[r2SCAN molecular dynamics] fluorinated monoclinic HfO2(001), with 7.6 bridging F per nm², recoil ejection of F from the surface, kick 25° from the outward normal at a random open azimuth to the F atom, which has 2 F-Hf bonds to the surface and is outermost, 1.06 nm² cell at 0 K (remark: not checked against measurements; the fragment may still share charge with the slab where its flight was stopped): threshold recoil energy = 9.57 eV, ratio of the threshold recoil energy to the frozen-atom removal energy = 1.30
[r2SCAN molecular dynamics] α-quartz SiO2(0001) with 9.7 geminal silanols per nm², recoil ejection of H from the surface, primary knock-on atom H in the topmost position, 1 H–O bond to the slab, directed along the normal toward vacuum, 1.44 nm² cell, 0 K (remark: not checked against measurements): threshold recoil energy = 7.28 eV, ratio of the threshold recoil energy to the frozen-atom removal energy = 1.27
[r2SCAN molecular dynamics] Si(111), with one OH on each top Si atom, recoil ejection of H from the surface, PKA: H with 1 H–O bond to the surface, depth from topmost atom: 0.01 Å, direction: outward normal, cell: 1.15 nm², temperature: 0 K (remark: this method missed its lab check on differences between elements' cohesive energies): threshold recoil energy = 5.25 eV, ratio of the threshold recoil energy to the frozen-atom removal energy = 1.16
[r2SCAN molecular dynamics] H/Cu(111) at a coverage of 4.6 atoms/nm², recoil ejection of H from the surface, outermost surface H, 3-fold coordinated to Cu, kicked straight out along the normal, lateral cell area 0.66 nm², 0 K (remark: this method missed its lab check on differences between elements' cohesive energies): threshold recoil energy = 2.72 eV, ratio of the threshold recoil energy to the frozen-atom removal energy = 1.00
[r2SCAN molecular dynamics] β-Si3N4(10-10) with 4.5 NH2 and 4.5 NH per nm², recoil ejection of NH2 from the surface, kick along the outward normal to the group NH2 as a whole, which has 1 N-Si bond to the surface and whose N lies 0.52 Å below the highest atom, 1.32 nm² cell at 0 K (remark: not checked against measurements; the threshold for a recoil of one of its atoms alone could be quite different): threshold recoil energy = 5.22 eV, ratio of the threshold recoil energy to the frozen-atom removal energy = 1.12